| Crystal | Symmetry | Case | Theory | ΔE$_{f}$ [eV] |
|---|---|---|---|---|
| Ti3CuAl2 | P2/m | neutral Al vacancy (site 2 of 3), 24-atom cell, from the pure elements | r2SCAN+D3(BJ)-ATM | 3.02 |